At the r2SCAN+rVV10 level, PH4Br (space group P4/nmm) shows a mean Bader charge (P) of 2.57 e, a mean Bader charge (H) of -0.47 e and a mean Bader charge (Br) of -0.69 e.